Simulation summary

Compound, Symmetry, Case, Theory, Remark, Result
"hydroxylated α-Al2O3(1-102) (4.1 terminal OH/nm², 4.1 bridging OH/nm²)", -, "band of the O-H stretch of OH bonded to Al and Hf (the higher in wavenumber of 2 such; one mode per cell) at the reacting site after the step O-H* + HfCl4 → O-HfCl3* + HCl, cell area 1.2 nm²", PBEsol, the product may have lower forms, mean length of the stretching bonds 0.972 Å
O vacancy with added H near the interface of SiO2 on Si0.75Ge0.25(001) strained to Si, -, "in the Si0.75Ge0.25, 0.3 Å away from interface 1", r2SCAN, one site in one model; the same calculation in HSE06 missed its lab check, transition level above valence band of Si0.75Ge0.25 (+1/0) 0.34 eV; transition level above valence band of Si0.75Ge0.25 (0/-1) 0.42 eV
o-hafnium oxide, Pca2_1, "tungsten at the hafnium position (WHf), charge -2, spin 1, about C1 symmetry, nucleus: W with 6 O at 2.09 to 2.32 Å and 1 Hf at 2.88 Å, part of the defect and with the most spin", HSE06, "transition-metal guests' couplings missed their lab check; this charge is never the stable one; much of the isotropic part may be the PAW potential's error; the PAW potential made test molecules' isotropic parts too large; the electron may be partly the host's own; the orbital term is left out, and may be large; the isotropic part lacks core polarization; in a test radical the isotropic part was over 25% off the all-electron value", isotropic ¹⁸³W hyperfine coupling a -148 MHz
(01-12) surface of InF3, -, "ligand transfer F* + Ga(CH3)3 → CH3* + GaF(CH3)2, which hands CH3 to a top In atom (originally bonded to 6 F), 1.17 nm² surface cell", ωB97M-V//r²SCAN+rVV10, not checked against measurements, energy of the most strongly bound state found (relative to the separated reactants) -1.89 eV; reaction energy (from the most strongly bound state found to the separated products) 2.17 eV
amorphous In-Ga-Zn-O (In:Ga:Zn = 1:3:6), -, "Ga atom (bonded to 4 O; 3.80 Å from the defect) at an O vacancy (charge +2; the missing O was bonded to 1 Ga and 2 Zn; nearest metals Zn at 1.8 Å, Ga at 2.4 Å, Zn at 2.5 Å, Zn at 2.7 Å and Ga at 2.8 Å)", LAK on r²SCAN geometries, such values missed their lab check; a learned potential made the glass; includes a lasting rearrangement of the glass, quadrupole coupling C_Q of ⁷¹Ga 15.9 MHz
"SiH3N(CH3)2 on N(CH3)2-covered, Si-terminated NiSi2(111) (N(CH3)2 coverage 3.5 nm⁻²)", -, surface cell area 1.15 nm², r²SCAN+rVV10//rev-vdW-DF2, the same calculation in rev-vdW-DF2 missed its lab check on clean surfaces; it binds differently on the clean surface, change in adsorption energy from the clean surface (positive if weaker) 0.57 eV
a single Al adatom on Ru(0001) under 3% of biaxial compression, -, -, PBEsol, not checked against measurements, hopping diffusion barrier in the easiest direction 0.131 eV
initially clean Cu(111) surface with H at a coverage of 9.1 × 10¹⁴ cm⁻², -, "recoil ejection of CuH from the surface, 5.359 eV outward recoil normal to the surface applied to all of CuH including shared ligands, one trajectory, 9 Cu-Cu, 1 Cu-H, 2 H-Cu bonds to the surface, Cu 0.93 Å below the highest atom, A = 0.66 nm², T = 0 K", r²SCAN molecular dynamics, -, gain in potential energy (at 136.15 fs) 4.79 eV; gain in potential energy (at 188.49 fs) 4.94 eV
HfZrO4, P21, "Re on Zr's site, an ordered alloy", DD-RSH-CAM, -, "distance from the Re atom to its nearest neighbour, O (charge +3) 1.74 Å; displacement of the Re atom from the lattice site (charge +3) 0.07 Å; distance from the Re atom to its nearest neighbour, O (charge +2) 1.82 Å; displacement of the Re atom from the lattice site (charge +2) 0.04 Å; distance from the Re atom to its nearest neighbour, O (charge +1) 1.94 Å; displacement of the Re atom from the lattice site (charge +1) 0.06 Å"
amorphous In-Ga-Zn oxide (In:Ga:Zn = 4:2:3), -, "O atom (neighbours Ga at 1.91 Å (which has 4 O), Zn at 2.03 Å (4 O), In at 2.11 Å (4 O), In at 2.22 Å (5 O); 2.43 Å from the defect) at an O vacancy (charge +2; the missing O was bonded to 2 In, 1 Ga and 1 Zn; nearest metals In at 2.0 Å, Zn at 2.3 Å, Ga at 2.3 Å, In at 2.7 Å and In at 3.4 Å), 1 eV broadening, energy scale calibrated to ZnO's measured peak", LAK with a full core hole on r²SCAN geometries, such values missed their lab check; a learned potential made the glass; the structure isn't a minimum in HSE06, onset of the O K-edge absorption (where the cross-section reaches 0.25 Mb) 532.13 eV; centroid of the O K-edge absorption (over 528 to 548 eV) 538.52 eV; peak energy of the O K-edge absorption (1st of 2 peaks) 535.2 eV; peak energy of the O K-edge absorption (2nd of 2 peaks) 542.6 eV
amorphous In-Ga oxide (In:Ga = 1:2), -, "Ga atom (bonded to 4 O; 3.46 Å from the defect) at an O vacancy holding two H (charge +2; as one H on metal and a hydroxyl; the missing O was bonded to 3 Ga; nearest metals Ga at 1.8 Å, Ga at 2.3 Å, Ga at 2.7 Å, Ga at 3.0 Å and Ga at 3.0 Å)", r2SCAN, "not checked against measurements; a learned potential made the glass; without the cell's charged background, about 0.2 eV higher per unit of positive charge; with the core hole its sign may differ", initial-state Ga 1s binding-energy shift (relative to its element's mean in the defect-free film) -0.04 eV; initial-state Ga 1s binding-energy shift (relative to the same atom without the defect) -0.02 eV
AlN (aluminum nitride), -, "strontium at the aluminum position (SrAl), charge +1, spin 1, about Cs symmetry, nucleus: Al with 4 N at 1.87 to 1.90 Å, 4.5 Å from the atom with the most spin, mean of 2 alike", DD-PBE0 on HSE06 geometries, -, quadrupole coupling eQVzz/h of ²⁷Al -2.19 MHz; net spin on the atom (in its Voronoi cell) 0.005 electrons
β-silicon nitride, P6_3/m, "defect pair of a nitrogen vacancy defect and hafnium at the silicon position (VN–HfSi), charge -2, spin 1/2, on the N site with 3 Si at a mean 1.74 Å, about Cs symmetry, nucleus: Si with 4 N at 1.68 to 1.75 Å, 3.29 Å from the atom with the most spin", DD-PBE0 on HSE06 geometries, the isotropic part lacks core polarization, isotropic ²⁹Si hyperfine coupling a -39.5 MHz; axial ²⁹Si hyperfine coupling b (A∥ = a + 2b) -1.78 MHz
zinc-blende GaAs, F-43m, "Ir on Ga's site, charge +2, atom: As with 1 Ir at 2.37 Å and 3 Ga at 2.52 Å, 2.4 Å from the defect", r²SCAN ΔSCF, "such values missed their lab check; one k-point can split like atoms by about 0.3 eV; less sure, as charge may have moved towards the hole", core-level As 3d binding-energy shift (relative to the perfect crystal) 0.73 eV; final-state (screening) part of the As 3d shift (relative to the perfect crystal) -0.23 eV
decomposition of surface-bound HCOOH to surface-bound HCOO and H on Rh(211) with 9.4 coadsorbed CO per nm², -, surface cell area 1.07 nm², r²SCAN+rVV10//rev-vdW-DF2, the same calculation in rev-vdW-DF2 missed its lab check on clean surfaces' barriers; the slab's lower magnetic state isn't used, "activation barrier from the adsorbed reactant 1.13 eV; reverse activation barrier from the separately adsorbed products 1.08 eV; energy of the transition state relative to the gas-phase reactant 0.11 eV; energy of the transition state less that on the clean surface, both relative to the gas 0.99 eV"
one Pb atom on unsupported 1T-PtSe2 monolayer with one missing Pt atom, -, "at its adsorption site for approach from above, sheet supercell of 47 atoms", HSE06+rVV10 on r²SCAN+rVV10 geometries, -, highest filled level relative to the vacuum (on the atom's side) -5.36 eV; lowest empty level relative to the vacuum (on the atom's side) -4.19 eV